DFT results

Crystal	Symmetry	Functional	Computed band gap [eV]
Cs₂KLaAs₂	Ibam	r²SCAN	1.51